Calculated properties

At the MS1 level, Cs₄CdFeF₈ (#65) shows a largest atomic spin magnetic moment of 3.701 Bohr magnetons.